First-principles data

cubic BAs (F-43m), F on As's site, neutral, F relaxed off the site, 1e20 defects/cm³, 300 K, relaxation-time approximation by HSE06 (partly with r²SCAN force constants) + T-matrix and Boltzmann transport (remark: the same calculation in r2SCAN missed its lab check; from a small supercell, whose images affect the defect strongly) → upper cutoff frequency for 50% of the cumulative phonon thermal conductivity 1.7 THz, cutoff phonon mean free path for 50% accumulation of κ_lat 760 nm
rutile stannic oxide (P42/mnm), Zr substitutional on Sn (ZrSn), 1e20 neutral defects per cm³ at 300 K, in the relaxation time approximation by PBEsol (partly with r²SCAN force constants) + T-matrix and Boltzmann transport (remark: the same calculation in r2SCAN missed its lab check) → upper cutoff frequency for 50% of the cumulative phonon thermal conductivity 3.0 THz, cutoff phonon mean free path for 50% accumulation of κ_lat 65 nm
zincblende gallium(III) arsenide (F-43m), Pb substitutional on Ga (PbGa), +1 charge state, 1 × 10²⁰ defects per cm³, at 300 K within the relaxation time approximation, excluding scattering by free carriers by r²SCAN + T-matrix and Boltzmann transport (remark: this method missed its lab check on dopants that give free carriers; the defect's scattering is probably a little low) → upper cutoff frequency for 50% of the cumulative phonon thermal conductivity 2.1 THz, cutoff phonon mean free path for 50% accumulation of κ_lat 98 nm
beta-silicon carbide, La substitutional on Si (LaSi), -1 charge state, 1 × 10²⁰ defects per cm³, at 300 K within the relaxation time approximation, excluding scattering by free carriers by r²SCAN + T-matrix and Boltzmann transport (remark: this method missed its lab check on dopants that give free carriers; the defect's scattering is probably a little low; may not be converged in the phonon mesh) → upper cutoff frequency for 50% of the cumulative phonon thermal conductivity 5.4 THz, cutoff phonon mean free path for 50% accumulation of κ_lat 120 nm
c-silicon, N on a lattice site (NSi), neutral, off-center N, 1 unpaired electron, defect concentration 1×10²⁰ cm⁻³, 300 K, RTA by PBEsol (partly with r²SCAN force constants) + T-matrix and Boltzmann transport (remark: the same calculation in r2SCAN missed its lab check; leaves out scattering by the defect's spin or reorientation; from a small supercell, whose images affect the defect strongly; sensitive to a small gap between the defect's levels) → upper cutoff frequency for 50% of the cumulative phonon thermal conductivity 1.4 THz, cutoff phonon mean free path for 50% accumulation of κ_lat 1600 nm
C (Fd-3m), Zn on C's site, charge +1, 3 unpaired electrons, no free-carrier scattering, 1e20 defects/cm³, 300 K, relaxation-time approximation by PBEsol (partly with r²SCAN force constants) + T-matrix and Boltzmann transport (remark: the same calculation in r2SCAN missed its lab check on dopants that give free carriers; leaves out scattering by the defect's spin or reorientation; from a small supercell, whose images affect the defect strongly) → upper cutoff frequency for 50% of the cumulative phonon thermal conductivity 11 THz, cutoff phonon mean free path for 50% accumulation of κ_lat 190 nm
alpha-Al2O3 (R-3c), Si on Al's site, charge +1, no free-carrier scattering, 1e20 defects/cm³, 300 K, relaxation-time approximation by PBEsol (partly with r²SCAN force constants) + T-matrix and Boltzmann transport (remark: the same calculation in r2SCAN missed its lab check on dopants that give free carriers; the defect's scattering is probably a little low) → upper cutoff frequency for 50% of the cumulative phonon thermal conductivity 4.8 THz, cutoff phonon mean free path for 50% accumulation of κ_lat 51 nm
cubic boron nitride (F-43m), Cl substitutional on N (ClN), defect charge +1, spin moment 1 μ_B, 1×10²⁰ defects per cm³, 300 K, BTE-RTA, phonon-electron scattering not included by r²SCAN + T-matrix and Boltzmann transport (remark: this method missed its lab check on dopants that give free carriers; the defect's scattering is probably a little low; leaves out scattering by the defect's spin or reorientation) → upper cutoff frequency for 50% of the cumulative phonon thermal conductivity 6.3 THz, cutoff phonon mean free path for 50% accumulation of κ_lat 510 nm
zincblende boron phosphide, O substitutional on P (OP), +1 charge state, 1 × 10²⁰ defects per cm³, at 300 K within the relaxation time approximation, excluding scattering by free carriers by PBEsol (partly with r²SCAN force constants) + T-matrix and Boltzmann transport (remark: the same calculation in r2SCAN missed its lab check on dopants that give free carriers) → upper cutoff frequency for 50% of the cumulative phonon thermal conductivity 3.5 THz, cutoff phonon mean free path for 50% accumulation of κ_lat 760 nm
β-gallium(III) oxide (C2/m), La substitutional on Ga (LaGa), RTA solution at 300 K for 1 × 10²⁰ charge-neutral defects per cm³ on octahedral gallium sites by r²SCAN + T-matrix and Boltzmann transport (remark: this method missed its lab check) → upper cutoff frequency for 50% of the cumulative phonon thermal conductivity 2.3 THz, cutoff phonon mean free path for 50% accumulation of κ_lat 38 nm
m-hafnia, Be substitutional on Hf (BeHf), charge state -2, off-site Be (interstitial–vacancy-like), free-carrier scattering neglected, defect concentration 1×10²⁰ cm⁻³, 300 K, RTA by HSE06 (partly with r²SCAN force constants) + T-matrix and Boltzmann transport (remark: the same calculation in r2SCAN missed its lab check on dopants that give free carriers; the defect's scattering is probably a little low; the host's anharmonic force constants fit less well than usual) → upper cutoff frequency for 50% of the cumulative phonon thermal conductivity 2.1 THz, cutoff phonon mean free path for 50% accumulation of κ_lat 30 nm
beta-Si3N4 (P63/m), Er on Si's site, charge -1, no free-carrier scattering, 1e20 defects/cm³, 300 K, relaxation-time approximation by r²SCAN + T-matrix and Boltzmann transport (remark: this method missed its lab check on dopants that give free carriers; the defect's scattering is probably a little low; this method makes the pure crystal's conductivity far too high) → upper cutoff frequency for 50% of the cumulative phonon thermal conductivity 5.4 THz, cutoff phonon mean free path for 50% accumulation of κ_lat 35 nm